When NaAlP2S6 (space group Fdd2) is calculated with DD-RSH-CAM, the theoretical excess of the least direct gap over the band gap by DD-RSH-CAM is 0.06 eV.
We ran a learned potential, harmonic, on a structure that the potential relaxed and DFT didn't on Y2ScN3 (space group P-3m1) and found that its lowest optical phonon at Γ (negative if imaginary) by a learned potential is 135 cm⁻¹, its highest phonon at Γ without the LO shift by a learned potential is 615 cm⁻¹, its lowest phonon among the waves that double the cell (negative if imaginary) by a learned potential is 84 cm⁻¹, its most imaginary phonon (negative, or 0 if there is none) by a learned potential is 0 cm⁻¹, its top of the phonon spectrum by a learned potential is 626 cm⁻¹ and its mean phonon frequency by a learned potential is 328 cm⁻¹.
We ran r²SCAN+rVV10 on YInTe3 (space group R3m) and found that its volume is 33.0 Å³/atom.
When kotulskite (palladium monotelluride) is calculated with DFT-r2SCAN, the net magnetic moment is 0.00 μB/atom.